DFT results

niobium chromium sulfide NbCrS₅ (#11), ultrathin sheet, 1 monolayer by GGA-PBEsol → net magnetic moment 0.35 μB/atom
Mn-Co-Ni compound Mn₆Co₅Ni (#71), (001) surface, 6.0 Å thick layer by HSE → net magnetic moment 2.79 μB/atom
Ru-Rh-Co-Al compound RuRh₂Co₂Al₅ (#8), (010) surface, 4.1 Å thick layer by GGA-PBEsol → net magnetic moment 0.22 μB/atom
Ti-Co-Al compound Ti₅Co₃Al₂ (#123) by BEEF-vdW → net magnetic moment 0.28 μB/atom
Nb-Au compound Nb₃Au₂, (110) surface slab, roughly 10 Å in thickness, outermost Nb sites occupied by Ti by r²SCAN → net magnetic moment 0.46 μB/atom
KCrOsO6 (P312), (11-20) surface, 10.2 Å film by r²SCAN (remark: not the ground state) → net magnetic moment 0.22 μB/atom
RuInO4, (001) film, about 8 Å thick (on the ordered crystal's own axes) by GGA-PBEsol (remark: not the ground state) → net magnetic moment 0.06 μB/atom
RuCoNi2 (R-3m), (10-10) surface, 4.4 Å film by optPBE-vdW → net magnetic moment 0.73 μB/atom
Co-Al compound Co₃Al₄ (#160), (112̄0) surface, 6.8 Å thick layer by HISS → net magnetic moment 0.74 μB/atom
K2AgVCl6 (P-3m1), (10-10) surface, 17.8 Å film by GGA-PBEsol → net magnetic moment 0.20 μB/atom
Fe-Pd-Cu compound FePd₂Cu, (100) surface slab, film thickness ca. 8 Å, Miller indices {110} in the underlying tetragonal lattice, Ni substitution at the outermost Cu positions by LDA → net magnetic moment 1.03 μB/atom
Co-Au compound CoAu₅, (101) surface slab, ~11 Å thick ({331} of the parent cubic lattice) by r²SCAN → net magnetic moment 0.35 μB/atom
L12 trinickel aluminide, (311) surface, 5.3 Å thick layer by r²SCAN → net magnetic moment 0.30 μB/atom
Co-Ni-Al compound Co₄NiAl₃ (#160), (112̄0) surface, 3.9 Å thick layer by r²SCAN → net magnetic moment 1.00 μB/atom
Sc-Ru-Co compound Sc₂RuCo (#123), (110) surface, 4.4 Å thick layer by GGA-PBEsol → net magnetic moment 0.22 μB/atom
Mn-Fe-Pt-Ni compound Mn₂FePtNi₂ (#99), (110) surface, 7.7 Å thick layer by GGA-PBEsol → net magnetic moment 2.01 μB/atom
VTe₂ (vanadium(IV) telluride) (#160), ultrathin sheet, 3 ML by rev-vdW-DF2 → net magnetic moment 0.29 μB/atom
CaFe2Si2 (I4/mmm) by HSE → net magnetic moment 0.96 μB/atom
rubidium lithium rhodium fluoride RbLiRhF₆ (#149), (112̄0) surface, 10.5 Å thick layer by GGA-PBEsol → net magnetic moment 0.11 μB/atom
Ti-Ir-Rh-Al compound TiIr₂RhAl₄ (#166), (112̄0) surface, 10.7 Å thick layer by r²SCAN (remark: not the ground state) → net magnetic moment 0.11 μB/atom
Ru-Rh-Co compound RuRhCo (#107) by WC (remark: doubtful) → net magnetic moment 0.26 μB/atom
tungsten nickel silicide WNiSi, (001) surface slab, around 10 Å in thickness, indices relative to the ordered structure's axes, outermost W exchanged for Co by LDA → net magnetic moment 0.00 μB/atom
Co-Cu-Al compound CoCu₂Al (#160) by GGA-PBEsol → net magnetic moment 0.25 μB/atom
SrFeO₆I (#149) by HSE (remark: not the ground state; doubtful: two programs disagree under PBEsol) → net magnetic moment 0.56 μB/atom